DFT results

Within MACE-MPA-0 (machine-learned potential), KPtS6I in P312, #149 (+1.5% (10-10) biaxial strain) is found to have a strain energy per atom of 1.117 meV atom⁻¹ and an average in-plane stress (σxx + σyy)/2 (tensile > 0) of 0.391 GPa. Within PET-OMAD-S (machine-learned potential), Co2InSb in C2/m, #12 (-3% (100) biaxial strain) is found to have a strain energy per atom of 21.65 meV atom⁻¹ and an average in-plane stress (σxx + σyy)/2 (tensile > 0) of -7.182 GPa. Within PET-OMat-S (machine-learned potential), lacunar spinel Mo4GaSe8 (+0.8% (001) biaxial strain) is found to have a strain energy per atom of 1.040 meV atom⁻¹ and an average in-plane stress (σxx + σyy)/2 (tensile > 0) of 0.999 GPa. ordered In0.4Al0.6P in Imm2, #44 (-2% (100) biaxial strain) was studied in PET-OMAD-S+D3(BJ) (machine-learned potential), where its strain energy per atom equals 8.243 meV atom⁻¹ and its average in-plane stress (σxx + σyy)/2 (tensile > 0) equals -3.061 GPa. Within PBE+D3(BJ), Ga8Se7S in P3m1 (-3.6% biaxial strain in the (0001) plane, other dimensions held) (remark: doubtful) is found to have a strain energy per atom of 26.53 meV atom⁻¹. Within PET-MAD-S 1.6 (machine-learned potential), ordered Ta1.5Nb0.5O5 in Pm, #6 (+0.8% (001) biaxial strain) is found to have a strain energy per atom of 1.330 meV atom⁻¹ and an average in-plane stress (σxx + σyy)/2 (tensile > 0) of 1.995 GPa. Within MACE-MPA-0 (machine-learned potential), HfNbTi2O8 in Pmmm (+1% biaxial strain in the (100) plane) is found to have a strain energy per atom of 1.920 meV atom⁻¹ and an average in-plane stress (σxx + σyy)/2 (tensile > 0) of 2.617 GPa. Within GGA-PBE, alpha-Ga2O3 in R-3c (-0.5% biaxial strain in the (11-20) plane) is found to have a strain energy per atom of 0.634 meV atom⁻¹ and an average in-plane stress (σxx + σyy)/2 (tensile > 0) of -1.744 GPa. Within PET-OMat-S (machine-learned potential), Nowotny–Juza lithium zinc phosphide (+0.5% strain applied along the [001] axis) is found to have a strain energy per atom of 0.155 meV atom⁻¹ and a uniaxial normal stress (compression negative) of 0.618 GPa. Within PET-MAD-S 1.6 (machine-learned potential), ordered Cd0.5Zn0.5Se0.5Te0.5 in R3m, #160 (-0.8% (0001) biaxial strain) is found to have a strain energy per atom of 1.048 meV atom⁻¹ and an average in-plane stress (σxx + σyy)/2 (tensile > 0) of -0.740 GPa. Ni3PdSi4 in Pm, #6 (+2.4% strain along [010], no Poisson relaxation) was studied in MACE-MPA-0 (machine-learned potential), where its strain energy per atom equals 3.649 meV atom⁻¹ and its uniaxial normal stress (compression negative) equals 3.702 GPa. Within GGA-PBE, β-quartz silicon(IV) oxide (+4.5% strain along [1-100], no Poisson relaxation) is found to have a strain energy per atom of 16.82 meV atom⁻¹ and a uniaxial normal stress (compression negative) of 8.871 GPa. wolframite-type scandium orthotantalate (-4.5% (001) biaxial strain) was studied in r2SCAN meta-GGA, where its strain energy per atom equals 52.70 meV atom⁻¹ and its average in-plane stress (σxx + σyy)/2 (tensile > 0) equals -17.00 GPa. nitrate of potash phase IV (+1% (001) biaxial strain) was studied in PET-OMAD-S (machine-learned potential), where its strain energy per atom equals 0.275 meV atom⁻¹ and its average in-plane stress (σxx + σyy)/2 (tensile > 0) equals 0.277 GPa. Within PET-MAD-S 1.6 (machine-learned potential), Al2PAs in P-4m2 (+2.4% biaxial strain in the (001) plane, other dimensions held) is found to have a strain energy per atom of 12.38 meV atom⁻¹ and an average in-plane stress (σxx + σyy)/2 (tensile > 0) of 3.622 GPa. Within MACE-MPA-0 (machine-learned potential), ordered MgGe0.5Si0.5O3 in R3, #146 (shear strain of +1.5% between the [11-20] and [0001] directions) is found to have a strain energy per atom of 0.574 meV atom⁻¹ and a tangential stress of 1.284 GPa. Within GGA-PBE, Hg2CdTe3 in C2, #5 (+1.2% (001) biaxial strain) is found to have a strain energy per atom of 0.614 meV atom⁻¹ and an average in-plane stress (σxx + σyy)/2 (tensile > 0) of 0.293 GPa. A freestanding sheet of ZrTi2SnS8 (biaxially strained in plane by +1%) was studied in GGA-PBEsol, where its strain energy per atom equals 1.725 meV atom⁻¹ and its avg. in-plane σ2D (tension > 0) equals 0.872 N/m. Within SevenNet-l3i5 (machine-learned potential), Bi2Os2O7 in Fd-3m (+1.5% biaxial strain in the (001) plane) is found to have a strain energy per atom of 4.134 meV atom⁻¹ and an average in-plane stress (σxx + σyy)/2 (tensile > 0) of 3.406 GPa. Within MACE-MPA-0 (machine-learned potential), ordered Ge0.5Si2.5N4 in Pm, #6 (+0.8% (010) biaxial strain) is found to have a strain energy per atom of 2.138 meV atom⁻¹ and an average in-plane stress (σxx + σyy)/2 (tensile > 0) of 3.901 GPa. V2Al5 in P4/mbm, #127 (+1% strain applied along the [100] axis) was studied in MACE-MPA-0 (machine-learned potential), where its strain energy per atom equals 1.004 meV atom⁻¹ and its uniaxial normal stress (compression negative) equals 2.036 GPa. Within GGA-PBE, cesium lithium lanthanum chloride in P4/mmm, #123 (-1% (001) biaxial strain) is found to have a strain energy per atom of 1.348 meV atom⁻¹ and an average in-plane stress (σxx + σyy)/2 (tensile > 0) of -0.379 GPa. Within GGA-PBEsol, B4P2AsSb in Pmm2, #25 (+2% strain along [001], no Poisson relaxation) is found to have a strain energy per atom of 4.569 meV atom⁻¹ and a uniaxial normal stress (compression negative) of 5.488 GPa. Within PET-OMat-S (machine-learned potential), ordered Ta0.5Nb0.5N in P-6m2, #187 (+2.4% (10-10) biaxial strain) is found to have a strain energy per atom of 22.85 meV atom⁻¹ and an average in-plane stress (σxx + σyy)/2 (tensile > 0) of 13.58 GPa.